1. Pb₅Se₄Te [No. 139], (100) surface plane, d_slab = 8.7 Å: PBEsol ionization energy 4.63 eV
2. Zr2CrTiMn2 [Cmcm]: r2SCAN (remark: doubtful: it includes the strain energy of another functional's geometry) energy of formation 0.11 eV/atom
3. intermetallic CaZn [No. 194]: r2SCAN lattice constant a 4.377 Å, lattice constant c 13.86 Å
4. intermetallic Pt₂Al [No. 225], point defect Pd_Pt, substituted fraction x = 1/16: MACE-MPA-0 (machine-learned potential) substitution energy 0.15 eV
5. InAlSe2 [P-1]: TM hole mass (harmonic mean over directions) 0.328 m_e
6. intermetallic VMn₂Al₅ [No. 139]: r2SCAN (remark: doubtful: it includes the strain energy of another functional's geometry) energy of formation -0.30 eV/atom
7. L12 TaRh3 [Pm-3m], Sb substituting for Rh, 1 in 24: r2SCAN lattice constant a 3.883 Å, mean distance from the doped site to its 12 nearest neighbours 2.800 Å, change in volume per atom 1.469 %
8. lanthanum scandium nickel sulfide LaScNiS₃ [No. 11]: PBE0 theoretical widest gap near the Fermi level 0.470 eV, theoretical gap between filled and empty levels 0.470 eV